Computed values

Compound	Case	Theory	Remark	Result
clean (001) face of TiSi2 in the C54 structure	surface Ti atom (bonded to 8 Si, and to O of the adsorbate; level with the adsorbate-free surface's top heavy atom; one of 2 alike) beside intact adsorbed acetylacetone (enol), at a coverage of 0.64/nm²	r²SCAN ΔSCF on r²SCAN+rVV10 geometries	its lab check passed, but had no case like this; the thin slab distorts; the surface is metastable, as it has a lower form	Ti 2p3/2 binding energy shift relative to the substrate peak 0.71 eV; initial-state contribution to the Ti 2p3/2 core-level shift relative to the substrate peak 1.04 eV; final-state contribution to the Ti 2p3/2 core-level shift relative to the substrate peak -0.33 eV
hydroxylated anatase TiO2(001), with 4.7 terminal OH per nm²	surface Ti atom (bonded to 6 O; 1.4 Å below the adsorbate-free surface's top heavy atom) beside the adsorbed product of the step O-Ti(OiPr)3* + H2O → O-Ti(OH)(OiPr)2* + iPrOH (earlier: Ti(OiPr)4 binds at O-H and loses OiPr as iPrOH), coverage 0.78 per nm²	r²SCAN ΔSCF on r²SCAN+rVV10 geometries	its lab check passed, but had no case like this; the real surface's full reconstruction is left out; the product may have lower forms; less sure for a transition metal in a compound	Ti 2p3/2 binding energy shift relative to the substrate peak -0.32 eV; initial-state contribution to the Ti 2p3/2 core-level shift relative to the substrate peak -0.53 eV; final-state contribution to the Ti 2p3/2 core-level shift relative to the substrate peak 0.21 eV
clean TiN(100)	surface Ti atom (bonded to 5 N, and to N of the adsorbate; level with the adsorbate-free surface's top heavy atom; one of 3 alike) beside intact adsorbed HfCp(NMe2)3, at a coverage of 0.86/nm²	RPBE ΔSCF on r²SCAN+rVV10 geometries	its lab check passed, but had no case like this	Ti 2p3/2 binding energy shift relative to the substrate peak 0.14 eV
low-cristobalite SiO2 (101) facet terminated by single silanols at 4.9/nm²	Ti atom (bonded to 4 I, and to O of the surface) of intact adsorbed TiI4, at a coverage of 0.61/nm²	PBEsol ΔSCF on r²SCAN+rVV10 geometries	not checked against measurements; less sure for a transition metal in a compound	core-level Ti 2p3/2 binding-energy shift (relative to Ti bonded to 4 I in gaseous titanium tetraiodide) -0.52 eV
Ru(0001) with a quarter monolayer of atomic oxygen adsorbed at hcp hollows in a (2×2) arrangement	Ti atom (bonded to 4 I, and to O and 2 Ru of the surface) of intact adsorbed TiI4, at a coverage of 0.99/nm²	RPBE ΔSCF on r²SCAN+rVV10 geometries	not checked against measurements; partly dissociated, with a bond stretched by over 18%; at best metastable, as a reacted form is lower; a bond of the surface opens; less sure for a transition metal in a compound	core-level Ti 2p3/2 binding-energy shift (relative to Ti bonded to 4 I in gaseous titanium tetraiodide, after adding the adsorbate-free surface's work function) -2.91 eV
clean Ir(111)	Ti atom (in Cl2Ti; bonded to 2 Cl, and to 4 Ir of the surface) of the adsorbed product of the step TiCl3* → TiCl2* + Cl* (earlier: TiCl4 dissociates at its bond to Cl), at a coverage of 0.98/nm²	PBEsol ΔSCF on r²SCAN+rVV10 geometries	not checked against measurements; the product may have lower forms; less sure for a transition metal in a compound	XPS chemical shift of Ti 2p3/2 vs. Ti bonded to 4 Cl in TiCl4(g) (adsorbate-free surface work function added) -4.25 eV